Simulation summary

Q: What does PBE give for CsCl-type IrGa (110) (Pm3̄m, #221) (10.8 Å film)?
A: The E_surf is 1.11 J/m2.